Calculated properties

DFT-r2SCAN run on amorphous gallium zinc oxide with an atomic Ga:Zn ratio of 1:2, O atom (bonded to 1 Ga and 3 Zn; 3.80 Å from the defect) at interstitial H (charge -1; as a hydroxyl; nearest metals Zn at 2.3 Å, Zn at 2.4 Å, Zn at 2.4 Å, Zn at 2.7 Å and Ga at 2.9 Å) (remark: such values missed their lab check; a learned potential made the glass; it may ionize in a larger cell; metals trap two of the electrons, and in HSE06 such forms are almost never as stable as charge +1; includes a lasting rearrangement of the glass) finished: quadrupole coupling C_Q of ¹⁷O = 5.48 MHz, field-gradient asymmetry η = 0.64
optB88-vdW//rev-vdW-DF2 run on Al(CH3CH(CH2)CH3)2(dmap) adsorbed on Al/Cu-terminated η2-CuAl(001) (axes b < c < a), dmap: 1-dimethylamino-2-propoxide (remark: the same calculation in rev-vdW-DF2 missed its lab check on binding energies) finished: harmonic free energy of adsorption at 10 Pa (200 °C) = -0.95 eV, harmonic free energy of adsorption at 10 Pa (300 °C) = -0.63 eV, harmonic free energy of adsorption at 10 Pa (400 °C) = -0.31 eV
r²SCAN molecular dynamics run on initially clean Al(100) surface with F at a coverage of 6.3 × 10¹⁴ cm⁻², recoil ejection of F from the surface, T = 0 K, cell area A = 1.27 nm², E_recoil = 8.199 eV, outward and ⊥ surface, outermost F bound to 1 surface Al, single trajectory finished: force pulling the F back (at 6.16 fs) = 4.59 eV/Å, force pulling the F back (at 13.51 fs) = 3.55 eV/Å, force pulling the F back (at 21.03 fs) = 2.67 eV/Å, force pulling the F back (at 32.28 fs) = 1.30 eV/Å, force pulling the F back (at 45.99 fs) = 0.55 eV/Å, force pulling the F back (at 58.79 fs) = 0.27 eV/Å
LAK on r²SCAN geometries run on amorphous indium gallium oxide with an atomic In:Ga ratio of 2:1, In atom (neighbours O at 2.08, 2.16, 2.20 and 2.29 Å; H at 1.73 Å; nearest metal In at 3.26 Å; 1.73 Å from the defect) at two interstitial H from a split H2 (charge 0; as one H on metal and a hydroxyl; the metals nearest to either H are In at 1.7 Å, Ga at 2.5 Å, In at 2.7 Å, In at 2.8 Å and In at 3.0 Å) (remark: such values missed their lab check, which had only other elements; a learned potential made the glass) finished: quadrupole coupling C_Q of ¹¹⁵In = -450 MHz, field-gradient asymmetry η = 0.34
LAK ΔSCF on r²SCAN geometries run on amorphous gallium zinc oxide with an atomic Ga:Zn ratio of 5:1, O atom (neighbours Ga at 1.86 Å (which has 4 O), Ga at 1.89 Å (4 O), Zn at 1.99 Å (4 O); 2.47 Å from the defect) at an O vacancy (charge +2; the missing O was bonded to 2 Ga and 1 Zn; nearest metals Zn at 2.1 Å, Ga at 2.4 Å, Ga at 2.6 Å, Ga at 2.9 Å and Ga at 3.2 Å) (remark: not checked against measurements; a learned potential made the glass; without the cell's charged background, about 0.2 eV higher per unit of positive charge) finished: core-level O 1s binding-energy shift (relative to its element's mean in the defect-free film) = 0.47 eV
HSE06+D3(BJ)//r²SCAN+rVV10 run on 4-atom Cu cluster on clean Si(100), p(2×2) asymmetric-dimer reconstruction, minimum-energy configuration found, non-reacted with the surface (remark: the same calculation in r2SCAN+rVV10 missed its lab check) finished: binding energy per atom against free atoms (positive if bound) = 3.22 eV, energy to split into adsorbed clusters of 2 and 2 atoms = 0.73 eV
r²SCAN with semicore states run on amorphous In-Zn oxide (In:Zn = 1:3), In atom (bonded to 4 O at 2.04 to 2.08 Å), defect-free, quenched sample 7 (remark: such values missed their lab check, which had only other elements; a learned potential made the glass) finished: quadrupole coupling C_Q of ¹¹⁵In = -204 MHz
ωB97M-V//r²SCAN+rVV10 run on (101)-oriented ZnF2 surface, reaction Zn* + 2 F* + 2 Hacac(g) → Zn vacancy + Zn(acac)2(g) + 2 HF(g) at a top Zn atom (originally bonded to 5 F), surface unit cell of 1.32 nm² (remark: r2SCAN+rVV10 missed its lab check on which materials etch) finished: overall reaction energy per atom removed = 2.44 eV
r²SCAN+rVV10 run on perovskite CaTiO3 with 1 Ce for Ti in 8 formula units, stress-free, space group P1, pseudocubic axes a ≤ b ≤ c (remark: this method missed its lab check; the cell is polar, so this may be a frozen ferroelectric's response) finished: soft-mode frequency along a = 111 cm-1, soft-mode frequency along b = 111 cm-1, soft-mode frequency along c = 119 cm-1, soft-mode share of the ionic permittivity along a = 0.18, soft-mode share of the ionic permittivity along b = 0.20, soft-mode share of the ionic permittivity along c = 0.12
HSE06 on r²SCAN geometries run on BAs (F-43m) with a substitutional cadmium concentration of 2.3×10²¹ cm⁻³ (6.25% of the boron sublattice), neutral dopants in a periodic supercell, undoped r2SCAN lattice parameters, without SOC (remark: not checked against measurements; its carriers are neither clearly free nor bound; the valence band edge is ill-defined) finished: shift on doping of the lowest level into which the valence band edge splits = -1.157 eV, spectral weight of the lowest level into which the valence band edge splits = 26 %, shift on doping of the second-lowest level into which the valence band edge splits = 0.645 eV, spectral weight of the second-lowest level into which the valence band edge splits = 67 %
r²SCAN on r²SCAN+rVV10 geometries run on α-cristobalite SiO2(101) surface with 4.9 single silanol groups per nm², O atom (in CHMnO2; bonded to C and Mn) of the adsorbed product of the step O-Mn(EtCp)* + HCOOH → O-Mn(O2CH)* + EtCpH (earlier: Mn(EtCp)2 binds at O-H and loses EtCp as EtCpH), surface concentration Γ = 0.61 nm⁻² (remark: the product may have lower forms) finished: Bader charge of O (ground state) = -1.28 e, Bader charge of O (with the core hole, counting its charge) = -0.73 e, adsorbate's gain of Bader electrons with the core hole (which overstates the charge transfer) = 0.17
harmonic transition-state theory on optB88-vdW//rev-vdW-DF2 run on the reaction TaCl5* → TaCl4* + Cl* on Si-terminated TaSi2(10-12) precovered with 11.8 Si per nm², 1.53 nm² cell (remark: the same calculation in rev-vdW-DF2 missed its lab check on clean surfaces' barriers; may be too fast, as any rise to the separated fragments isn't counted) finished: log10 of the reaction probability per collision from the gas (300 °C) = 0.0